First-principles data

gas-phase ion-pair formation e⁻ + ZnF(acac) → ZnF⁻ + acac⁺ (rearranged) + e⁻, acac: acetylacetonato by PBE0-D3(BJ)//ωB97X-D3(BJ) (remark: not checked against measurements) -> 0 K thermochemical limit for the reaction 10.47 eV
clean Ge(001)-2×1 with −3.0% in-plane biaxial strain, reaction BH3(g) → BH2* + H* (dissociative adsorption) at the two atoms of one dimer (bare Ge and bare Ge), periodic surface cell, 2.41 nm² by HSE06-D3(BJ)//r2SCAN+rVV10 (remark: not checked against measurements) -> precursor-state adsorption energy before reaction (negative = bound) -1.42 eV